Simulation summary

Pb3O4 [Pbam], (100) surface, 6.8 Å film; HSE; calculated smallest direct gap: 2.975 eV
Pt2CoRh6, (100)-oriented slab, thickness ≈ 11 Å, indices referred to the ordered cell, Ru substituted for the outermost Rh; PBEsol+DMFT; largest lasting moment of a d shell in the paramagnet: 1.053 μB; largest instantaneous moment of a d shell: 1.832 μB; mass enhancement of the quasiparticles: 1.640
CuGe2As3 [Imm2]; HSE; density of states within about 0.2 eV of the Fermi level: 0.051 states/eV per atom
Cr2Hf2C3 [P-1], Co substituting for Cr, 1 in 10; MACE-MPA-0 (machine-learned potential); substitution energy: 0.56 eV
ZrPtIn [F-43m], (110) surface, 4.5 Å film; SG4 (remark: doubtful: it includes the strain energy of another functional's geometry); surface energy: 1.56 J/m²
Na16Ba6N [Im-3m], neutral Ba-on-Na antisite (6-fold site), 46-atom cell, from the pure elements; HSE (remark: doubtful: it includes the strain energy of another functional's geometry); formation energy: 0.48 eV
Fe3PtPd2 [Pmmm], (110) surface, 6.5 Å film; r²SCAN; net magnetic moment: 1.77 μB per atom
HgK2Cl4(010) slab [C2/m], 6.2 Å slab; r²SCAN; calculated smallest direct gap: 2.570 eV